| Crystal | System | Functional | Remark | Transition level above valence band of amorphous HfO2 (0/-2) [eV] |
|---|---|---|---|---|
| O vacancy with 2 added H atoms near the amorphous HfO$_{2}$/amorphous SiO$_{2}$ interface | z = 0.3 Å into amorphous HfO$_{2}$, with z = 0 at interface 1 | r2SCAN | one site in one model; the glass itself may hold the carrier; the same calculation in HSE06 missed its lab check | 3.69 |